Calculated properties

With r2SCAN-D4/SMD//B3LYP-D4 with no outer waters, we obtain for the reaction [Sb(C2H3O2)(OH)2(H2O)] + C2H4O2 ⇌ [Sb(C2H3O2)2(OH)(H2O)] + H2O in aqueous solution (ligand, in any protonation state: acetate) (remark: not checked against measurements, and ωB97M-V/SMD's mean absolute error on binding constants is 9.3 log units) a log K value for the reaction at 25 °C of -1.5.
Calculations on the etch step (*O)2SiF2 + CF3(g) → (*O)SiF2• + *OCF3 (CF3• breaking the Si-O back bond, from the O side; once the site has reacted with 1 HF) on α-cristobalite SiO2(101) with a surface fluorine density of 4.9 nm⁻² (computational cell spanning 1.63 nm² in the surface plane) with HSE06-D3(BJ)//r2SCAN+rVV10 (remark: this method missed its lab check on barriers; a lower path may exist; other bonds change too; semilocal DFT tends to lower or remove radicals' barriers) yield an E_act (adsorbed reactants → TS) of 3.02 eV, a barrier height relative to the separated reactants of 2.88 eV, an Ea,rev of 2.81 eV and an overall reaction barrier, taken as the greatest climb from any state to one after it of 3.02 eV.
Calculations on the Si–H complex (Si_{Al}–H_{i}) in α-Al2O3 (R-3c) (net magnetization 0 μB (q = 0), 1 μB (q = -1)) with HSE06 hybrid DFT (remark: such values missed their lab check) yield an emission FWHM at 0 K for hole capture in charge state -1 of 0.83 eV.
Calculations on a C atom (in C2H6N; bonded to 3 H and N; one of 2 alike) of the adsorbed product of the step Hf(NMe2)4 → Hf(NMe2)3* + NMe2* on clean (110) surface of InP (adsorption density 0.68 nm⁻²) with r2SCAN ΔSCF on r2SCAN+rVV10 geometries (remark: not checked against measurements; the product may have lower forms) yield a C 1s binding-energy shift relative to gas-phase Hf(NMe2)4 (C bonded to 3 H and N), averaged over 8 atoms of this kind of -1.32 eV, an initial state contribution to the C 1s XPS shift relative to C bonded to 3 H and N in Hf(NMe2)4 vapour, mean of 8 such atoms of 0.22 eV and a final-state (screening) contribution to the C 1s core-level shift relative to C bonded to 3 H and N in gaseous Hf(NMe2)4, a mean over 8 such atoms of -1.54 eV.
Calculations on a t-HfO2 (101) slab in vacuum (P42/nmc, 8 cation layers) (Miller indices referred to a 3.6 × 3.6 × 5.2 Å cell, 4 H2O adsorbed per 45 Å² surface cell on each side) with r2SCAN+rVV10 (remark: not checked against measurements; it may have no barrier to the lower form; only metastable) yield an average bond length d_avg of surface O coordinated to 3 metal atoms of 2.07 Å, an average Bader charge of 3-fold coordinated surface O of -1.29 e, an average bond length d_avg of surface O coordinated to 4 metal atoms of 2.23 Å, an average Bader charge of 4-fold coordinated surface O of -1.33 e, an average M–OH bond length for surface OH coordinated to 1 cation of 2.11 Å and a mean Bader charge of surface μ_1-OH of -0.70 e.
With HSE06 on r2SCAN geometries, we obtain for an O atom (bonded to 3 In and 1 Ga; to 2 In and 1 Ga without the defect; 2.82 Å from the defect) at interstitial H (charge -1; as a hydroxyl; nearest metals Ga at 2.2 Å, In at 2.6 Å, Ga at 2.8 Å, Ga at 2.8 Å and Ga at 3.1 Å) in amorphous oxide of In and Ga in the atomic ratio 1:5 (remark: such values missed their lab check; a learned potential made the glass; metals trap two of the electrons, and in HSE06 such forms are almost never as stable as charge +1; includes a lasting rearrangement of the glass; the sign means little, as η is near 1) a C_Q (e²qQ/h) of ¹⁷O of -2.68 MHz.
With optB86b-vdW on r2SCAN geometries, we obtain for Sc diffusing by the vacancy mechanism in cubic RuTi (Pm-3m) (from Sc_Ru plus V_Ru, ground-state pair has Sc moved to the Ti sublattice, rich-limit chemical potentials from the elements or vanishing vacancy formation energy, competing compounds neglected) (remark: the same calculation in r2SCAN missed its lab check; a structure wasn't relaxed in its final electronic state; may not be converged with the cell's size; an upper bound; diffusion in real samples may be far faster) an Ea for diffusion, equilibrium cv, Ru-rich of 6.37 eV and an Ea for diffusion, equilibrium cv, Ti-rich of 4.85 eV.
With rev-vdW-DF2, we obtain for atomic sulfur adsorbed on the silicon-terminated (111) surface of NiSi2 (2.0 S atoms per nm², energetically preferred site) a vibrational wavenumber of S in the frozen host (lowest of its three modes) of 114 cm⁻¹, a middle of three vibrational eigenfrequencies with only the S atom free to move of 139 cm⁻¹ and a S local vibrational mode (LVM) frequency, highest of three, host frozen of 297 cm⁻¹.
With r2SCAN with half a core hole, we obtain for an O atom (neighbours Zn at 1.97 Å (which has 4 O), Zn at 1.97 Å (4 O), In at 2.20 Å (6 O), In at 2.37 Å (6 O)) in In-Ga-Zn oxide (amorphous, 1:3:6 metal atomic ratio) (defect-free, melt-quenched sample 6, broadened by 1 eV, energy scale aligned to the experimental peak of ZnO) (remark: not checked against measurements; a learned potential made the glass) an absolute height of the 1st of 2 peaks in the oxygen K-edge absorption spectrum of 1.21 Mb and an absolute height of the 2nd of 2 peaks in the oxygen K-edge absorption spectrum of 0.99 Mb.
Calculations on an O atom (neighbours Ga at 1.90 Å (which has 3 O), Ga at 1.92 Å (4 O), Ga at 1.95 Å (5 O); 6.61 Å from the defect) at an O vacancy (charge +1; the missing O was bonded to 4 Ga; nearest metals Ga at 1.8 Å, Ga at 2.0 Å, Ga at 2.2 Å, Ga at 2.4 Å and Ga at 3.0 Å) in amorphous oxide of Ga and Zn in the atomic ratio 5:1 with HSE06 on r2SCAN geometries (remark: a learned potential made the glass; this form is never the stable one in HSE06) yield a s-projected atomic spin population (PAW sphere) of 0.011 electrons and a spin-up minus spin-down p occupancy of the atom's PAW sphere of 0.059 electrons.
Calculations on Y on Si's site in zinc-blende SiGe (F-43m) (an ordered alloy, charge 0, spin 1/2, about Cs symmetry, nucleus: Si with 4 Ge at 2.38 to 2.41 Å, 5.28 Å from the atom with the most spin, mean of 2 alike) with HSE06 hybrid DFT (remark: sensitive to the k-mesh; the isotropic part lacks core polarization) yield a ²⁹Si A-tensor principal component of least magnitude of -4.23 MHz, a ²⁹Si A-tensor principal component of second-largest magnitude of -4.52 MHz and a ²⁹Si HF tensor principal value Aii (largest in magnitude) of -5.94 MHz.
Calculations on a free-standing 2.94 nm thick (0001) film of Ta2N (P-3m1) (18 atomic layers, both faces Ta-terminated and cut 1.26 Å above the next N layer, 300 K, current along [11-20], by projection on atomic spheres) with r2SCAN meta-GGA yield a fraction of the ballistic conductance carried by surface states (more than 75% of their weight within 5 Å of the surface) of 1 %.
Calculations on a bilayer of BiTeI (Te-Bi-I from the bottom) midway between AbC AcB and AbC BaC stacking (stacking sequence read from the bottom up, capital letters denote anions) with optB86b-vdW (remark: not checked against measurements; sensitive to the choice of valence shells) yield a total energy relative to the AbC AcB stacking of 20.05 meV per unit cell and a perpendicular distance between facing atomic planes of neighbouring layers of 3.353 Å.
Calculations on Si on Ni's site in amorphous Ni55W45 (mean over sites) with PBEsol on r2SCAN geometries (remark: not checked against measurements; a learned potential made the glass; only 2 sites gave a value; sites were chosen for an easy hop of the host's atom) yield a binding energy to a neighboring Ni vacancy (positive = attractive) of 0.06 eV and an energy barrier for hopping into an adjacent Ni vacancy of 1.13 eV.
Calculations on the ligand-exchange pathway from MoO2Br2 + TiCl4 to MoO2BrCl + TiBrCl3 in the gas phase with transition-state theory with Eckart tunneling on PW6B95-D3(BJ)//ωB97X-D3(BJ) (remark: not checked against measurements; a lower saddle may exist) yield a common logarithm of the high-pressure limiting rate coefficient in cm³ molecule⁻¹ s⁻¹ at 100 °C of -18.5, a common logarithm of the high-pressure limiting rate coefficient in cm³ molecule⁻¹ s⁻¹ at 200 °C of -17.9, a common logarithm of the high-pressure limiting rate coefficient in cm³ molecule⁻¹ s⁻¹ at 300 °C of -17.4 and a common logarithm of the high-pressure limiting rate coefficient in cm³ molecule⁻¹ s⁻¹ at 400 °C of -17.1.
With r2SCAN with a full core hole, we obtain for an O atom (neighbours In at 2.09 Å (which has 5 O), Zn at 2.09 Å (5 O), In at 2.15 Å (6 O), In at 2.20 Å (6 O)) in In-Ga-Zn oxide (amorphous, 5:1:6 metal atomic ratio) (defect-free, melt-quenched sample 7, broadened by 1 eV, energy scale aligned to the experimental peak of ZnO) (remark: such values missed their lab check; a learned potential made the glass) an O K-edge onset energy (σ = 0.25 Mb) of 531.25 eV, a normalized first moment of the O K-edge XAS spectrum over 528–548 eV of 538.53 eV, an energy of the 1st of 3 peaks in the oxygen K-edge X-ray absorption spectrum of 532.4 eV, an energy of the 2nd of 3 maxima in the oxygen K-edge X-ray absorption spectrum of 534.9 eV and an oxygen K-edge NEXAFS peak position (3rd peak out of 3) of 537.7 eV.
With DD-PBE0 on HSE06 geometries, we obtain for a vanadium atom occupying a Si lattice site complexed with the H interstitial in 4H-SiC (P6_3mc) (4H polytype, charge +1, spin 1/2, on the quasi-cubic site of Si, about C1 symmetry, nucleus: C with 4 Si at 1.85 to 1.89 Å, 3.95 Å from the atom with the most spin) a ¹³C isotropic hyperfine parameter a_iso of 9.21 MHz, an axial component b of the carbon-13 hyperfine tensor (A∥ = a + 2b) of 1.27 MHz and a Voronoi spin population of the atom of 0.010 electrons.
With ωB97M-V//ωB97X-D3(BJ), we obtain for the reactant complex of the gas-phase reaction Ru(C2H5)Cp(CO)2 + Si(OH)3(Si(OH)3) → Ru(Si(OH)3)Cp(CO)2 + Si(OH)3(CH2CH3) (singlet; second reactant: a molecular model of an oxygen vacancy, which is an Si-Si bond; surface modeled: silica) (remark: not checked against measurements) an enthalpy at 298 K with respect to the infinitely separated reactants of -26.8 kJ mol⁻¹.
Calculations on the Zn interstitial in stibnite Sb2S3 (Pnma) with r2SCAN+rVV10 with HSE06 band edges (remark: a lower state may be missing) yield a zero-phonon transition energy for electron capture by the q = +1 defect of 1.08 eV and a dFC (electron capture, initial charge state +1) of 0.99 eV.
Calculations on a Ru atom (bonded to 6 C, and to 4 Rh of the surface) of intact adsorbed RuCp2 on bare Rh(111) surface (adsorption density 1.01 nm⁻²) with r2SCAN ΔSCF on r2SCAN+rVV10 geometries (remark: its lab check passed, but had no case like this; partly dissociated, with a bond stretched by over 18%; its calibration, in a metal, may not carry over; at best metastable, as a reacted form is lower; less sure for a transition metal in a compound) yield a Ru 3d5/2 BE (vs. EF, one-point calibration to experiment) of 279.76 eV.
Calculations on the aqueous cleavage of the Si-O bond of Si(OH)3-OB(OH)2 (a cluster model of borosilicate glass) by HF2⁻ with NH4⁺ (3 further explicit waters, etchant at 1 mol/L, its parts already together, associative path) with r2SCAN-D4/SMD//B3LYP-D4 (remark: this method missed its lab check; the change with temperature is unreliable) yield a lg(k/s⁻¹) per bond from Eyring theory at 80 °C and c(preassociated etchant) = 1 mol/L of 6.0.
Calculations on a Ga atom (neighbours O at 1.88, 1.88, 1.94, 1.96 and 2.10 Å; nearest metal Zn at 2.73 Å; 2.7 Å from the defect) at interstitial H (charge +1; as a hydroxyl; nearest metals Zn at 2.3 Å, Zn at 2.5 Å, Ga at 2.7 Å, Ga at 3.0 Å and In at 3.0 Å) in melt-quenched amorphous InGaZnO4 (quench rate 270 K/ps) with r2SCAN meta-GGA (remark: not checked against measurements; a learned potential made the glass; without the cell's charged background, about 0.2 eV higher per unit of positive charge; with the core hole its sign may differ) yield a Ga 1s BE shift (initial state only) vs. mean Ga BE of the defect-free film of 0.57 eV and an initial-state Ga 1s core-level binding energy shift relative to the same atom in the defect-free structure of 0.53 eV.
With rev-vdW-DF2, we obtain for Si3H8 adsorbed on Ni-terminated δ-Ni2Si(100) (axes b < a < c) precovered with 5.7 Cl per nm² (1.05 nm² cell) (remark: this method missed its lab check on clean surfaces; an adsorbed state may be short-lived; it may split as it lands) an adsorbate binding energy (negative = attractive) of -1.54 eV.
Calculations on a perovskite cell of 8 CaTiO3 units with co-substitution of 2 Ca by Na and 2 Ti by Nb (quasi-random site occupation (one cell), zero-stress geometry) with HSE06 on r2SCAN+rVV10 geometries (remark: not checked against measurements; the perovskite cell's tilts and polarity may come from its cation order) yield a ΔE vs. 0.75 CaTiO3 (perovskite) + 0.25 NaNbO3 (perovskite) of 30.0 meV per formula unit.
Calculations on the transition state of the gas-phase protolysis BHCl2 + H2 → BH2Cl + HCl (singlet path) with ωB97X-D3(BJ) yield a r_H–Cl (forming bond) of 1.50 Å and a Mayer bond order of the incipient H···Cl bond of 0.50.
With RPBE, we obtain for diffusion of the N vacancy along the Σ13 (320)[001] symmetric tilt grain boundary in rock-salt TiN (remark: not checked against measurements) an energy barrier to migration along [001] of 1.77 eV, an energy barrier to migration along [2-30] of 2.94 eV, an excess migration barrier over bulk for the easiest direction of -1.56 eV and a migration barrier in the easiest direction minus the bulk's, plus the segregation energy of -1.79 eV.
With rev-vdW-DF2, we obtain for the reaction MoCp(CO)2(NO)* → MoCp(CO)2* + NO* on Mo(110) precovered with 4.6 NH per nm² (1.75 nm² of surface per periodic cell) (remark: this method missed its lab check on clean surfaces' barriers; an adsorbed state may be short-lived; the saddle has no imaginary mode on a rigid slab; a lower path, on which other bonds change too, may exist) a reaction barrier measured from the adsorbed reactant of 0.76 eV.
Calculations on an Ir atom occupying a Zn lattice site in ZnO (charge 0, spin 3/2, about C3v symmetry, nucleus: O with 4 Zn at 1.96 to 1.98 Å, 5.02 Å from the atom with the most spin, mean of 6 alike) with PBEsol on HSE06 geometries (remark: the sign means little, as η is near 1) yield an e²qQ/h for ¹⁷O of 0.11 MHz.
With HSE06 on r2SCAN geometries, we obtain for Cl-substituted cubic ZnS (F-43m) ([Cl] = 8.0×10²⁰ cm⁻³, 3.12% of S sites) (periodic dopants in charge state q = 0, undoped lattice parameters from r2SCAN, w/o SOC) (remark: not checked against measurements) a Fermi-surface band velocity as a fraction of the undoped band's, corrected for folding by the dopant superlattice of 0.99, a spectral weight of the unfolded band at the Fermi surface of 93 %, a Cl character of the band at the Fermi surface of 3.3 % and a wavefunction weight of the undoped band on the replaced atom at kF of 1.8 %.
Calculations on one additional N atom incorporated in an amorphous Ru72B28 matrix (average over simulation cells) with r2SCAN meta-GGA (remark: not checked against measurements; an unconverged hop may be higher; a learned potential made the glass) yield a zero-point energy correction to the activation energy for permeation, N2(g) reference of 0.00 eV.
With r2SCAN+rVV10, we obtain for the reaction O-H* + AlMe2(OiPr) → O-AlMe(OiPr)* + CH4 (first ligand exchange) on hydroxylated monoclinic ZrO2(-111) with 2.3 terminal OH, 2.3 bridging OH and 2.3 H2O per nm² (cell cross-section 1.33 nm² parallel to the surface) (remark: not checked against measurements; other bonds change too) a precursor-state adsorption energy before reaction (negative = bound) of -2.51 eV.
Calculations on a surface N atom (bonded to 2 H and Ga, and to Hf of the adsorbate; donating an H bond to N; 0.1 Å above the adsorbate-free surface's top heavy atom) beside the adsorbed product of the step N-H* + Hf(NMe2)4 → N-Hf(NMe2)3* + HNMe2 on (10-10) surface of GaN with one NH2 group bound to each outermost gallium atom and one hydrogen atom to each outermost nitrogen atom (adsorption density 1.01 nm⁻²) with r2SCAN+rVV10 (remark: the product may have lower forms) yield a bond distance R(N–H) of 1.02 Å, a bond distance R(N–Ga) of 1.92 Å, a N–Hf bond length to the adsorbate of 2.40 Å and a H···acceptor distance of the hydrogen bond donated to N of 2.29 Å.